Computed values

Crystal; Space group; Functional; Volume [Å³/atom]
MgCu6Si2 (magnesium copper silicide); P4/mmm, #123; DFT (r2SCAN); 13
K2Fe(PO4)2; P-3; r2SCAN+U; 15
Ba3CdU2S9 (barium cadmium uranium sulfide); P-3m1, #164; r2SCAN+rVV10; 27
intermetallic La4Co2Cu; Cmcm, #63; DFT (r2SCAN); 26
intermetallic Ca2AgIn; Fm-3m, #225; DFT (r2SCAN); 27
Cs2OsBr6 (cesium osmium bromide); Fm-3m, #225; r2SCAN+rVV10; 33
HgRb2STe; P2_1/m, #11; r2SCAN+rVV10; 38
Ni2Mn3W(PO4)6; P1; r2SCAN+U; 12